Computed values

We ran HSE06 on interstitial hafnium in monoclinic hafnium oxide [P21/c] (global-minimum configuration found for each charge state) (remark: the supercell may bias an open shell's anisotropy; not checked against measurements) and found that its minimum eigenvalue of the elastic dipole tensor P(q = +3), electron chemical potential at the VBM (positive for a defect that expands the host) is 15.5 eV, its second-largest principal value of the elastic dipole tensor Pij at q = +3 with the Fermi level at the valence band edge (positive sign for expansion) is 29.2 eV and its P1 in the +3 charge state for EF = Ev (elastic dipole principal values ordered P1 ≥ P2 ≥ P3, positive for dilatation of the crystal) is 29.5 eV.